Formula	Symmetry	Case	Theory	Result
trigonal BaSi2	P-3m1	+0.8% uniaxial strain along [11-20]	AM05	density of states within about 0.2 eV of the Fermi level 0.338 states/eV per atom; mean Fermi velocity 5.711 10⁵ m/s
Cu5 Ni1 Rh4	P3m1, trigonal	-	HISS	density of states within about 0.2 eV of the Fermi level 0.279 states/eV per atom; spin polarisation near the Fermi level -11.09 %; largest spin moment on one atom 1.422 μB
cubic perovskite CaVO3	-	-	LDA (VWN)	density of states within about 0.2 eV of the Fermi level 0.312 states/eV per atom; spin polarisation near the Fermi level 6.27 %; largest spin moment on one atom 0.160 μB
Cu1 Ni1 Rh8	P4/mmm, tetragonal	-	r²SCAN+rVV10	density of states within about 0.2 eV of the Fermi level 1.303 states/eV per atom
Ba2 Cu1 O6 Os1	I4/m, tetragonal	(001) plane strained biaxially by -4.5%	DFT (PBEsol)	density of states within about 0.2 eV of the Fermi level 0.570 states/eV per atom; spin polarisation near the Fermi level 54.36 %; largest spin moment on one atom 0.520 μB; mean in-plane stress, positive in tension -6.693 GPa
MnMo7	P4/mmm	-	v2-sregTM	density of states within about 0.2 eV of the Fermi level 0.775 states/eV per atom; spin polarisation near the Fermi level 29.75 %
Pt2AuCu2Pd3	C2/m	+2.4% uniaxial strain along [010]	DFT (PBEsol)	density of states within about 0.2 eV of the Fermi level 0.835 states/eV per atom; energy relative to the unstrained cell 2.981 meV/atom; uniaxial stress, positive in tension 3.106 GPa
C1 Hf4 N4 W1	I4mm, tetragonal	-	LAK	density of states within about 0.2 eV of the Fermi level 0.334 states/eV per atom